First-principles data

Within rev-vdW-DF2, HBr on clean Ru(0001) (coverage 0.99 per nm², intact) (remark: at best metastable, as a reacted form is lower in r2SCAN+rVV10) is found to have a closest bonding distance of adsorbate Br to surface Ru of 2.63 angstrom.